Calculated properties

With LAK on r²SCAN geometries, we obtain for an O atom (bonded to 3 Ga at 1.86 to 2.02 Å) in amorphous Ga2O3 (defect-free, quenched sample 4) (remark: such values missed their lab check; a learned potential made the glass) a NQCC C_Q for ¹⁷O of 5.52 MHz.

Calculations on an isolated pair of neutral Ag and Ir atoms (lowest electronic state found, positive if the Ir end is positive) with scalar-relativistic r²SCAN yield a μ(R = 1.5 Å) of 0.36 D, a μ(R = 1.6 Å) of -0.07 D, a μ(R = 1.8 Å) of -0.84 D, a μ(R = 2 Å) of -0.94 D, a μ(R = 2.2 Å) of -1.27 D and a μ(R = 2.4 Å) of -1.56 D.

Calculations on the third transition state in the aqueous cleavage of the Ge-Si bond of Ge(SiH3)(OH)2-SiH3 (a cluster model of SiGe) by F⁻ (4 further explicit waters, etchant at 1 mol/L, associative path; at this point: 2 H transfers) with B3LYP-D4/C-PCM yield a Ge-Si bond distance (bond to the leaving group) of 4.116 Å and a magnitude of the imaginary wavenumber of 1236 cm-1.

With r²SCAN+rVV10, we obtain for zinc blende Al0.75Sc0.25N doped with 2.08% La on the cation sites (zero pressure, one Al35Sc12LaN48 SQS) (remark: the same calculation in HSE06 missed its lab check) a theoretical band gap (counting any defect levels) of 2.88 eV.

Calculations on a free-standing (110) film of 8 cation layers cut from polar orthorhombic (Pca21) ZrO2 (polar axis c, with 1 HCl taken up on each face per 37 Å² cell) with r²SCAN on r²SCAN+rVV10 geometries (remark: not checked against measurements) yield a specific surface energy (mean of both faces, relative to the crystal and free HCl at 0 K) of 0.54 J/m², an energy with respect to the bulk monoclinic (P21/c) phase and isolated HCl at 0 K of 205.4 meV per cation, an energy of the parent bulk crystal relative to the bulk monoclinic (P21/c) phase of 50.0 meV per cation and an adsorption energy per HCl relative to the bare film (negative if favorable) of -2.593 eV.

Calculations on one F atom on unsupported pristine monolayer WS2 in the 1H phase (where the atom lands) with RPBE-D3(0) on r²SCAN+rVV10 geometries yield a net magnetic moment of 1 μB.

Calculations on an isolated system of one neutral strontium atom and one neutral cesium atom (lowest-lying state found, measured from the free-atom dissociation limit) with scalar-relativistic MP2 (remark: not checked against measurements; less sure, as one determinant describes the pair poorly) yield an interaction potential at an internuclear distance of 0.6 Å of 1738.1 eV.

With r²SCAN+rVV10//rev-vdW-DF2, we obtain for an adlayer of atomic O on Al/Rh-terminated RhAl(110) (1.01 nm² cell) (remark: not checked against measurements) a mean reaction energy per adsorbate for forming the adlayer from O2(g), at 1.0 nm⁻² of -3.08 eV, a mean reaction energy per adsorbate for forming the adlayer from O2(g), at 4.0 nm⁻² of -3.28 eV, a mean reaction energy per adsorbate for forming the adlayer from O2(g), at 5.9 nm⁻² of -3.20 eV and a mean reaction energy per adsorbate for forming the adlayer from O2(g), at 7.9 nm⁻² of -3.17 eV.

With r²SCAN+rVV10, we obtain for the etch step *Al + *NH2 + HF(g) + HF(g) → *Al-F + HF(g) + NH3(g) (HF turning NH2 into NH3, with a second HF as the proton's relay) on AlN(0001) with 0.75 ML NH2 and 0.25 ML NH3 on the top-layer Al sites (simulation cell of 1.00 nm²) (remark: not checked against measurements; includes a rearrangement after desorption; the polar slab has an unscreened field) a ΔE_des for removal of both gas-phase products of -1.01 eV.

Calculations on polar orthorhombic (Pca21) HfO2 with Fe on 6.25% of the cation sites and compensating vacancies on 1.56% of the O sites (stress-free, one quasi-random Hf30Fe2O63 cell) with r²SCAN+rVV10 yield a cell volume per cation of 33.01 Å3, an average polar anion displacement relative to the fluorite structure of 0.267 Å and a total spin magnetic moment per cell, from a ferromagnetic starting configuration of 10 μB.

Calculations on W(CH3NCH2) adsorbed on W(110) with rev-vdW-DF2 yield a Bader charge on the adsorbate (net) of -0.69 e, a ΔWF on adsorption, 1.14 nm² per adsorbate of -0.91 eV and a highest-frequency harmonic mode of the adsorbate of 3005 cm-1.

Calculations on an O vacancy decorated with H and F near the interface of amorphous Al2O3 on amorphous InGaZnO4 (0.6 angstroms inside the Al2O3 (amorphous) from interface 1) with HISS (remark: one site in one model; a lower structure may be missing; not checked against measurements) yield a binding energy (positive if bound) relative to a free H atom and a free F atom (charge +2 before and after) of 7.97 eV, a binding energy (positive if bound) relative to a free H atom and a free F atom (Fermi level at the VBM of amorphous InGaZnO4) of 7.97 eV, a binding energy (positive if bound) relative to a free H atom and a free F atom (Fermi level at mid-gap of amorphous InGaZnO4) of 7.97 eV and a binding energy (positive if bound) relative to a free H atom and a free F atom (Fermi level at the CBM of amorphous InGaZnO4) of 7.97 eV.

With rev-vdW-DF2//r²SCAN+rVV10, we obtain for Ta(NtBu)(NEt2)3 adsorbed on bare anatase TiO2(101) (coverage 0.52 per nm², intact) (remark: not checked against measurements) an E_ads (negative for stable adsorption) of -1.24 eV.

With transition-state theory on HSE06-D3(BJ)//r²SCAN+rVV10, we obtain for the reaction [C6H6N]* + MoO2Cl2 → Cl* + [C6H6N]MoO2Cl at a full inhibitor layer of aniline (bound by aniline + OH* → C6H6N* + H2O; 4.3 per nm²), less one molecule per cell, on amorphous InGaZnO4 with 6.9 OH per nm² (1.16 nm² cell, gas at 10 Pa) (remark: not checked against measurements; in the adsorbed product the ligand only bridges to the surface; one patch of a glass that a learned potential made; the slab has a lower form; with estimated vibrations) an Arrhenius-form activation energy for release of the gaseous product from the surface at 400 °C of 1.34 eV and a decadic logarithm of the rate constant for release of the gaseous product from the surface in s⁻¹ at 400 °C of 7.9.

Calculations on the gas-phase reaction Ni(CH2CHCH2)Cp → Ni(CH2CHCH2) + Cp with PBE0-D3(BJ) (remark: not checked against measurements) yield a molar reaction enthalpy at 298 K of 366.5 kJ/mol and a ΔS_rxn (298 K, 1 bar) of 206 J/(mol K).

Calculations on the gas-phase dissociative ionization e⁻ + Ru(cod) → Ru⁺ + cod + 2 e⁻ (cod: 1,5-cyclooctadiene) with PBE0-D3(BJ)//ωB97X-D3(BJ) (remark: not checked against measurements; an atom's spin-orbit lowering may be too small) yield a thermochemical threshold Eth(0 K) of 10.31 eV.

With RPBE//r²SCAN+rVV10, we obtain for the etch step (*O)3Si(OCH3) + HF(g) → (*O)2SiF(OCH3) + *OH (HF breaking the Si-O back bond) on OH-terminated SiO2(101) (α-cristobalite, single silanols, 4.9 OH nm⁻²) (simulation cell of 1.63 nm²) (remark: r2SCAN+rVV10 missed its lab check on barriers) an energy barrier from the adsorbed reactants to the transition state of 1.66 eV, an ETS (relative to separated reactants) of 1.22 eV and a reverse barrier of 0.32 eV.

Calculations on the gas-phase bond fission of AsHBr2 yielding AsBr2 + H with CCSD(T)//ωB97X-D3(BJ) (remark: not checked against measurements) yield a BDE(0 K) of 2.76 eV.

Calculations on polar orthorhombic (Pca21) HfO2 with Ce on 18.8% of the cation sites (stress-free, one quasi-random Hf26Ce6O64 cell, uniform polarization reversal through the tetragonal structure) with GGA-PBEsol (remark: the same calculation in r2SCAN+rVV10 missed its lab check; real films switch at far lower fields) yield an Ec,int from the path's maximum slope, forward direction of 9.6 MV/cm and an intrinsic Ec from the steepest slope of the path (backward) of 8.6 MV/cm.

Calculations on the reaction Ru(EtCp)2(g) + SiH3CH3(g) → RuSi(s) + 2 cyclo[C(CHCH3)CHCHCHCH](g) + 1/7 cyclo[C(CCH2)CHCHCHCH](g) + 25/7 H2(g) with optB88-vdW//rev-vdW-DF2 (remark: this method missed its lab check, putting depositions too far uphill) yield a reaction energy without zero-point or thermal corrections of 2.37 eV, a reaction free energy ΔG(T = 200 °C, pi = 1 bar for each gas) of -0.63 eV, a reaction free energy ΔG(T = 300 °C, pi = 1 bar for each gas) of -1.15 eV and a reaction free energy ΔG(T = 400 °C, pi = 1 bar for each gas) of -1.66 eV.

With DD-r²SCAN + one-dimensional multiphonon theory with HSE06 coupling, we obtain for the antimony-chlorine pair (Sb_Si–Cl_i) in Si (μ_tot(q = +2) = 0 μB, μ_tot(q = +1) = 1 μB) (remark: one charge is never the lowest (negative U); the pair isn't bound at some charges; from an extrapolated curve; such values missed their lab check badly, and real capture can be far faster) a direct non-radiative multiphonon capture cross-section for holes at 300 K, defect initially in charge state +1 of 3.8e-18 cm².

With r²SCAN, we obtain for a Zn atom (bonded to 4 O; 3.98 Å from the defect) at an O vacancy (charge 0; the missing O was bonded to 4 In; nearest metals In at 1.7 Å, In at 2.2 Å, In at 2.3 Å, In at 2.6 Å and Zn at 3.1 Å) in amorphous indium zinc oxide with an atomic In:Zn ratio of 1:1 (remark: such values missed their lab check; a learned potential made the glass; includes a lasting rearrangement of the glass) a ⁶⁷Zn C_Q of 18.7 MHz and an EFG asymmetry parameter η of 0.66.

With r²SCAN-D4//ωB97X-D3(BJ), we obtain for the gas-phase ion-pair formation e⁻ + Y(vinyl)Cl2 → Y(vinyl)Cl⁺ + Cl⁻ + e⁻ (remark: not checked against measurements) a thermochemical threshold Eth(0 K) of 7.70 eV.

With r²SCAN+rVV10, we obtain for the reaction O-[C3H9Si]* + Mo(MeCp)(CO)2(NO) → O-Mo(CO)2(NO)* + [C3H9Si]MeCp (Mo(MeCp)(CO)2(NO) = dicarbonyl(methylcyclopentadienyl)(nitrosyl)molybdenum) at a full inhibitor layer of (dimethylamino)trimethylsilane (bound by SiMe3(NMe2) + H* → SiC3H9* + C2H7N; 2.7 per nm²), less one molecule per cell, on amorphous Al2O3 with 7.2×10¹⁴ OH/cm² (A = 1.11 nm² per cell) (remark: not checked against measurements; one patch of a glass that a learned potential made; the slab has a lower form) an apparent activation energy relative to the separated reactants of 2.39 eV, an Ea from the adsorbed state of 3.26 eV, a reaction energy before product desorption, relative to the separated reactants of 1.48 eV and a net reaction energy with reactants and products at infinite separation of 1.95 eV.

Calculations on an O atom (bonded to 3 In and 1 Zn; 3.77 Å from the defect) at interstitial H (charge -1; as a hydroxyl; nearest metals In at 2.6 Å, In at 2.6 Å, Zn at 2.7 Å, In at 2.8 Å and In at 2.8 Å) in amorphous phase of In-Ga-Zn-O with 4:1:1 cation stoichiometry with r²SCAN (remark: not checked against measurements; a learned potential made the glass; metals trap two of the electrons, and in HSE06 such forms are almost never as stable as charge +1; without the cell's charged background, about 0.2 eV higher per unit of positive charge; with the core hole its sign may differ) yield a ΔEB(O 1s, initial state) with respect to the pristine-film O average of -0.19 eV and an O 1s binding energy shift in the initial-state approximation, relative to the same atom without the defect of 0.09 eV.

With ωB97M-V//ωB97X-D3(BJ), we obtain for the gas-phase dissociation SnCl3(NHtBu)⁺ → SnCl2(NHtBu)⁺ + Cl (remark: not checked against measurements; the ion is at best metastable) a reaction energy for dissociation at 0 K of 2.65 eV.

With scalar-relativistic CCSD(T), we obtain for an isolated system of one neutral krypton atom and one neutral tin atom (lowest-lying state found, measured from the free-atom dissociation limit) (remark: not checked against measurements) an interaction potential at an internuclear distance of 0.4 Å of 5127.3 eV, an interaction potential at an internuclear distance of 0.45 Å of 3613.4 eV, an interaction potential at an internuclear distance of 0.5 Å of 2628.6 eV, an interaction potential at an internuclear distance of 0.6 Å of 1505.4 eV, an interaction potential at an internuclear distance of 0.7 Å of 912.9 eV and an interaction potential at an internuclear distance of 0.8 Å of 558.1 eV.

Calculations on hydrogen hopping between interstitial positions in AlTi (P4/mmm) with PBEsol on rescaled r²SCAN geometries (remark: not checked against measurements; run without spin, though r2SCAN would give the crystal moments) yield a diffusion barrier in the (001) plane without zero-point correction of 0.54 eV and an Em in the (001) plane (incl. r2SCAN ZPE) of 0.58 eV.

With LAK on r²SCAN geometries, we obtain for an O atom (bonded to 1 In, 1 Ga and 2 Zn at 1.86 to 2.17 Å) in amorphous In-Ga-Zn oxide (In:Ga:Zn = 3:1:2) (defect-free, quenched sample 6) (remark: such values missed their lab check; a learned potential made the glass) a NQCC C_Q for ¹⁷O of -4.38 MHz.

Calculations on CsCl-type ZnLu (DFT-r2SCAN optimised crystal structure) with HSE yield a resistivity–mean free path product, constant-λ approximation of 11.1 ×10⁻¹⁶ Ω m².

Calculations on gaseous BCl(NH2)⁻ (singlet, anion of: amidochloroboron) with ωB97X-D3(BJ) yield an E_ZPE of 0.784 eV, a lowest harmonic wavenumber ν̃_min of 350 cm-1 and an ω_max (harmonic) of 3706 cm-1.

With LAK on r²SCAN geometries, we obtain for an O atom (bonded to 3 In at 2.07 to 2.19 Å) in amorphous phase of In-Ga-Zn-O with 2:1:1 cation stoichiometry (undefected host, quenched structure no. 4) (remark: such values missed their lab check; a learned potential made the glass) a NQCC C_Q for ¹⁷O of 3.62 MHz.